DFT results

Crystal	Symmetry	System	Theory	Result
zinc blende CdTe	-	-	MACE-MPA-0 (machine-learned potential)	total energy per atom referenced to the wurtzite (B4) structure 2.01 meV/atom
alpha-Ta	-	(001) plane strained biaxially by +2%	DFT (r2SCAN)	ρλ perpendicular to the c-axis 4.622 10⁻¹⁶ Ω m²; bulk resistivity × MFP, c direction 4.104 10⁻¹⁶ Ω m²; strain energy per atom 10.08 meV/atom; half-trace of the in-plane stress tensor (compression negative) 4.429 GPa
ordered Mg$_{0.5}$Zn$_{0.5}$O	P3m1, #156	-	PET-OMat-S (machine-learned potential)	softest optical mode frequency at q = 0 (negative if unstable) 131.7 cm⁻¹; κ$_l$,avg (300 K) 40.52 W/(m·K); lattice thermal conductivity perpendicular to the c axis at 300 K 44.92 W/(m·K); lattice thermal conductivity κ$_L$ along c at 300 K 31.73 W/(m·K); mean phonon thermal conductivity κ$_{ph}$ at 300 K, excluding phonon-isotope scattering 43.67 W/(m·K)
LiMgAs	F$\bar{4}$3m, #216	-	MS2	atomic volume 19.5 Å³ per atom